Simulation summary

At the MACE-MPA-0 (machine-learned potential) level, Ti8Si5Ge3 (Cm, monoclinic) shows a heat of formation of -0.6 eV/atom.
According to PBE+D3(BJ), CuZnS2 (P-6m2, hexagonal) has a heat of formation of -0.3 eV/atom.